## Si(100) 2×1 with both atoms of every dimer bearing one F, etch step F2(g) → F (on a further Si) + F (on its neighbour Ge and a further Si), with the surface's Ge-Si parted (the first reaction of F2 near the Si-Ge dimer bond of (*Ge)2(*GeF)SiF; Ge in place of three of the site's Si neighbours), cell area 1.18 nm²
r²SCAN+rVV10 results
remark: not checked against measurements
adsorption energy before reaction (negative if bound): -0.19 eV
reaction energy (from the separated reactants to the product): -5.86 eV